{"compound": "Pca2_1 Hf0.5Zr0.5O2(111) ferroelectric capacitor with Pt(111) electrodes under short-circuit boundary conditions", "system": "6 cation planes thick, ordered alloy, fcc Pt strained to fit the film, abrupt single-domain model, polarization counted from cubic fluorite, with 1 O removed for each outermost cation at its top interface, polarized toward the top interface, at the interface that the polarization points away from", "method": "r²SCAN+rVV10", "remark": "not checked against measurements; an electrode reconstructed; the film became polar in the plane at an interface", "areal density of contacts from the film's O to the electrode's Pt [per nm²]": 6.6, "shortest length of contacts from the film's O to the electrode's Pt [Å]": 2.02, "mean length of contacts from the film's O to the electrode's Pt [Å]": 2.15, "areal density of contacts from the film's Zr to the electrode's Pt [per nm²]": 8.8, "shortest length of contacts from the film's Zr to the electrode's Pt [Å]": 3.00, "mean length of contacts from the film's Zr to the electrode's Pt [Å]": 3.31}